Simulation summary

Within PET-OMat-S (machine-learned potential), Rb$_{2}$K$_{2}$HClBr$_{2}$ [P2/m, no. 10] is found to have a mean atomic volume of 36.2 Å³/atom.
Within PBEsol, a (110) surface slab of Nb$_{4}$W$_{3}$Mo$_{4}$ (≈9-Å-thick layer with the outermost W substituted by Cr, indices in the ordered crystal's lattice basis) is found to have a mean nearest-neighbour distance of 2.615 Å, a thickness d from the bottommost to the topmost atom of 8.024 Å and a nearest-neighbor distance between a substituted site and the rest of the film of 2.485 Å.
Within MACE-MPA-0 (machine-learned potential), Mn$_{2}$ZnC [R3m, no. 160] is found to have a Voigt–Reuss–Hill shear modulus of 76.82 GPa, a modulus of elasticity (Hill average) of 188.6 GPa, a C11 of 223.9 GPa, a C12 of 69.91 GPa, a C13 of 65.06 GPa and a C33 of 194.4 GPa.
In the lab, bulk ZrIrSi (C37 (Co2Si type), Pnma) shows a band gap of 0 eV (a metal, no gap). Within HISS+SOC, the (100) surface of ZrIrSi [Pnma] (13.0 Å film) is found to have a calculated E$_{g}$ of 0.00 eV.
Within PBEsol, ordered ZnSe$_{0.4}$Te$_{0.6}$(100) [Imm2, no. 44] (4.2 Å thick film) is found to have a surface energy of 0.29 J/m2.
Within r2SCAN, a (010) surface slab of HgGa$_{2}$Se$_{2}$ (thickness ≈ 9 Å, indexed as {11-20} in the underlying hexagonal cell, Te substituted for the outermost Se) is found to have an ionisation energy of 4.91 eV.
H$_{2}$MnP$_{2}$O$_{7}$ [C2/c, no. 15] was studied in r²SCAN+rVV10, where its largest on-site spin moment equals 4.364 μB.
Within PBEsol, the Al$_{\mathrm{Y}}^{×}$ defect in Y$_{2}$NiAl$_{8}$ [P4/mmm, no. 123] (33-atom simulation cell) is found to have a N(E) within ~0.4 eV of E$_{F}$ of 0.343 states/eV per atom.
Within r2SCAN, Zn$_{2}$Ga$_{2}$Al$_{3}$(100) [C2/m, no. 12] (22.8 Å thick film) is found to have a vacuum work function of 4.30 eV.
Within r2SCAN, a neutral Na vacancy in NaSO2Br [P21/m] (30-atom cell, from the pure elements) (remark: doubtful: it includes the strain energy of another functional's geometry) is found to have a formation enthalpy of 4.57 eV.
Y5Cd [P4/mmm] was studied in r²SCAN+SOC, where its mean atomic volume equals 31.1 Å³/atom.
Sc$_{3}$Cu$_{3}$SiGe$_{2}$ [P-62m, no. 189] was studied in HSE06 (remark: doubtful: it includes the strain energy of another functional's geometry), where its ΔE$_{f}$ equals -0.74 eV/atom.
Within r2SCAN, the Ni$_{\mathrm{Fe}}^{×}$ defect (next to 5 Ni and 7 Pt) in Fe$_{3}$Pt$_{4}$PdNi$_{4}$ [Pm, no. 6] (24-atom simulation cell) is found to have a N(E) within ~0.4 eV of E$_{F}$ of 0.661 states/eV per atom, a spin polarization around the Fermi energy of -53.78 %, a total spin magnetic moment of the cell of 28.26 μB and a largest on-site spin moment of 3.443 μB.
Ru2Co [P-3m1] was studied in PBEsol, where its ΔE$_{f}$ equals 0.18 eV/atom.
Within r2SCAN, TaSi$_{2}$C$_{3}$ [I-4m2, no. 119] is found to have a lattice constant a of 3.176 Å and a unit cell dimension c of 13.87 Å.
Within HSE06, a neutral O vacancy (next to 2 B) in SrBPO5 [P3121] (24-atom cell) is found to have a calculated largest spacing between adjacent energy levels near the Fermi level of 6.041 eV and a calculated E$_{LUMO}$ − E$_{HOMO}$ of 6.041 eV.
Within HSE06, CaY$_{2}$AlO [P4/mmm, no. 123] is found to have a bulk modulus B of 77 GPa.
Ga$_{8}$N$_{2}$AsP$_{3}$Sb$_{2}$ [C2, no. 5] was studied in PET-MAD-S 1.6 (machine-learned potential), where its bulk modulus B equals 82 GPa.
Within HSE06, B$_{4}$PAsBi$_{2}$ [R3m, no. 160] is found to have a lattice constant a of 6.188 Å, a cell parameter along the b axis of 3.573 Å, a unit cell dimension c of 11.92 Å, a ρ$_{calc}$ of 7.257 g/cm3, a mean nearest-neighbour distance of 2.090 Å and an avg. distance from Bi to its 4 NNs of 2.282 Å.
Within vdW-DF-cx, an atomically thin sheet of LuHCl [R-3m, no. 166] (3-layer) is found to have a vacuum work function of 3.27 eV.
Within vdW-DF-C09, SrPd$_{2}$InSn(100) [P4/nmm, no. 129] (4.7 Å thick film) is found to have a vacuum work function of 2.83 eV.
Within r2SCAN, the Co$_{\mathrm{Ni}}$ defect (5-fold site) in ScNi$_{2}$Ge$_{3}$ [Fmmm, no. 69] (1-in-8 replacement) is found to have a N(E) within ~0.4 eV of E$_{F}$ of 0.510 states/eV per atom.
Within PET-OMat-S (machine-learned potential), the Zn$_{\mathrm{Si}}$ defect in Co$_{3}$Si [I4/mcm, no. 140] (1-in-8 replacement) is found to have a substitutional energy of 2.01 eV.
The As$_{\mathrm{Ge}}$ defect (site 1 of 3) in La$_{2}$Ni$_{3}$AlGe$_{4}$ [C222, no. 21] (1-in-12 replacement) was studied in v2-sregTM, where its N(E) within ~0.4 eV of E$_{F}$ equals 0.428 states/eV per atom.